Calculated properties

We ran rev-vdW-DF2 on the point defect P$_{C}$ in HfW$_{2}$C$_{2}$ (R-3m, No. 166) (site fraction 1/14) and found that its density of states within about 0.4 eV of the Fermi energy is 0.433 states/eV per atom. When the neutral point defect Se$_{Mo}$ (next to 5 Se and 1 Te) in Ta$_{2}$Mo$_{2}$Se$_{7}$Te (Pm, No. 6) (24-atom supercell) is calculated with rVV10, the density of states within about 0.4 eV of the Fermi energy is 0.482 states/eV per atom. We ran DFT-HSE06 on the point defect I$_{Se}$ in Y$_{8}$SiSe$_{3}$S$_{4}$ (R-3m, No. 166) (site fraction 1/6) and found that its density of states within about 0.4 eV of the Fermi energy is 0.306 states/eV per atom. When the point defect La$_{U}$ in rocksalt uranium monoarsenide (site fraction 1/16) is calculated with rVV10, the density of states within about 0.4 eV of the Fermi energy is 2.447 states/eV per atom, the spin polarisation near the Fermi level is 76.62 %, the net spin magnetic moment per cell is 37.89 μ_B and the maximum atom-resolved spin moment is 2.174 μ_B. When the point defect Al$_{Ge}$ in Ni$_{5}$GeSi (P4/mmm, No. 123) (site fraction 1/4) is calculated with DFT-HSE06, the density of states within about 0.4 eV of the Fermi energy is 0.253 states/eV per atom. We ran DFT-r2SCAN on the point defect Sb$_{Ag}$ in hcp elemental silver (dopant: Sb, 3.12%) and found that its density of states within about 0.4 eV of the Fermi energy is 0.273 states/eV per atom. We ran DFT-HSE06 on Mn5Si3-type Zr$_{5}$Si$_{3}$ (P6$_{3}$/mcm, No. 193) and found that its density of states within about 0.4 eV of the Fermi energy is 0.338 states/eV per atom. We ran r2SCAN+SOC on a neutral Rh vacancy in Rh2AgZn3 (P4/mmm) (24-atom cell) and found that its density of states within about 0.4 eV of the Fermi energy is 0.289 states/eV per atom.